Simulation summary

| Formula | System | Theory | Remark | Arrhenius activation energy of the reaction from the adsorbed state (400 °C) [eV] | Log10 of the rate constant of the reaction from the adsorbed state in s⁻¹ (400 °C) | Log10 of the reverse rate constant in s⁻¹ (400 °C) | Log10 of the forward rate per site in s⁻¹, ignoring the reverse reaction (400 °C) |
|---|---|---|---|---|---|---|---|
| bare Mo(110) | reaction MoCl5 → MoCl4* + Cl* at a full inhibitor layer of trimethylamine (bound by NMe3 → C3H8N* + ½ H2; 3.3 per nm²), 1.54 nm² cell, gas at 10 Pa | transition-state theory on rev-vdW-DF2//r²SCAN+rVV10 | not checked against measurements; the inhibitors move aside, over an unknown barrier; with estimated vibrations | 0.10 | 12.5 | 11.0 | 4.1 |